DFT results

Calculations on monoclinic BiSb3S4TeSe [Cm] with optPBE-vdW yield a conduction-band effective mass of 0.31 m_e.

With LDA, we obtain for HgZn2S2Se [Imm2] a conduction-band effective mass of 0.08 m_e.

Calculations on tetragonal CaMgSe2 [P4/mmm] with WC (remark: doubtful) yield a conduction-band effective mass of 0.28 m_e.

With LDA, we obtain for tetragonal ordered Rb0.5Na0.5LiSe [P4mm] a conduction-band effective mass of 0.25 m_e.

With rSCAN, we obtain for trigonal Hf2ZrS2Se4 [P3m1] a conduction-band effective mass of 0.63 m_e.

Calculations on tetragonal Ba4SbSe2Br [I4/mmm] with HSE06 (remark: doubtful) yield a conduction-band effective mass of 0.38 m_e.

Calculations on tetragonal LiZnNO4 [I-4] with MS-PBEl yield a conduction-band effective mass of 0.59 m_e.

With r²SCAN+D3(BJ)-ATM, we obtain for tetragonal LiAgIn2S4 [I-4] a conduction-band effective mass of 0.23 m_e.

With LDA (VWN), we obtain for RbBiTe2 [R-3m] a conduction-band effective mass of 0.13 m_e.

Calculations on Li2HgTe2 [I4/mmm] with r²SCAN+D3(BJ) yield a conduction-band effective mass of 0.23 m_e.

Calculations on orthorhombic Ga2TaSbO8 [Cmmm] with PBEsol yield a conduction-band effective mass of 0.57 m_e.

Calculations on Cs2NaAlBr6 [Fm-3m] with HSE06 yield a conduction-band effective mass of 0.35 m_e.

Calculations on rhombohedral ordered Cd0.625Zn0.375Se0.5Te0.5 [R3m] with r2SCAN yield a conduction-band effective mass of 0.10 m_e.

Calculations on rhombohedral BaCaPCl [R3m] with PBEsol yield a conduction-band effective mass of 0.48 m_e.

Calculations on trigonal ordered Hg0.125Zn0.875Te [P3m1] with PBEsol+U yield a conduction-band effective mass of 0.07 m_e.

Calculations on monoclinic Y2BiSbSe6 [Pm] with r2SCAN yield a conduction-band effective mass of 0.62 m_e.

With HSEsol+SOC, we obtain for monoclinic SrCaCdTeO6 [Cm] a conduction-band effective mass of 0.38 m_e.

With r2SCAN, we obtain for monoclinic Ba3In2As4 [C2/c] a conduction-band effective mass of 0.18 m_e.

Calculations on rhombohedral Sc6YInO12 [R-3] with PBEsol yield a conduction-band effective mass of 2.18 m_e.

With LDA, we obtain for trigonal Li2PbF6 (lithium hexafluoroplumbate) [P-31m] a conduction-band effective mass of 0.81 m_e.

Calculations on Tl5Cl2Br3 [C2/m] with optB88-vdW (remark: doubtful) yield a conduction-band effective mass of 0.33 m_e.

Calculations on monoclinic TlInSe2O6F2 [Pm] with N12 yield a conduction-band effective mass of 0.64 m_e.

With r²SCAN+D3(BJ), we obtain for YTeI [Pmmn] (remark: doubtful) a conduction-band effective mass of 0.80 m_e.

Calculations on tetragonal ordered RbNa0.5Li0.5Te [P-4m2] with r2SCAN yield a conduction-band effective mass of 0.25 m_e.